Computed values

At the r2SCAN level, 3R-copper aluminum dioxide (+1.5% isotropic strain within the (10$\bar{1}$0) plane) shows a frequency of the lowest Γ-point optical mode (negative values denote imaginary frequencies) of 156.9 cm-1, a directionally averaged lattice thermal conductivity κ$_L$ at 300 K of 54.99 W/m·K, a κ$_{ph}$(300 K) perpendicular to the c axis of 48.88 W/m·K, a lattice thermal conductivity κ$_L$ along c at 300 K of 67.19 W/m·K and an average lattice thermal conductivity of the isotopically pure crystal at 300 K of 55.71 W/m·K. In the lab, unstrained CuAlO2 (delafossite, R-3m) shows a thermal conductivity of 3.5 W/(m K) (298 K) and a thermal conductivity of 3.5 W/(m K) (298 K, bulk material).
According to r2SCAN, La$_3$RuZn$_2$ (space group P4/mmm, No. 123) (-2.4% biaxial strain in (001), no Poisson relaxation) has a frequency of the lowest Γ-point optical mode (negative values denote imaginary frequencies) of 46.30 cm-1.
According to r2SCAN, CaMg2P2 (space group P-3m1) (-1.2% uniaxial strain along [0001]) has a frequency of the lowest Γ-point optical mode (negative values denote imaginary frequencies) of 171.6 cm-1, a directionally averaged lattice thermal conductivity κ$_L$ at 300 K of 9.236 W/m·K, a κ$_{ph}$(300 K) perpendicular to the c axis of 9.570 W/m·K, a lattice thermal conductivity κ$_L$ along c at 300 K of 8.568 W/m·K and an average lattice thermal conductivity of the isotopically pure crystal at 300 K of 9.512 W/m·K.
At the r2SCAN level, K4H2ClBr (space group P2/m) (+1.5% biaxial strain in the (001) plane) shows a frequency of the lowest Γ-point optical mode (negative values denote imaginary frequencies) of 54.26 cm-1.